Computed values

At the DFT-LDA level, a bilayer of α-In2Se3-type Ga2Te3 (fourfold side up) on α-In2Se3-type Ga2Te3 (fourfold side down) in AbBcA AbCcA stacking (anion positions in capital letters, lowest atomic plane first) (remark: not checked against measurements; rough, as the gap is nearly or fully closed; a layer's own planes slip at some shifts, so it may keep its form only by symmetry; a layer's own planes begin to slip between the stable stackings) shows an energy relative to AbBcA BcAaB stacking of 152.55 meV per unit cell.